Simulation summary

r2SCAN run on Fr2I6KSc (#225) finished: volume = 48.3 Å³ per atom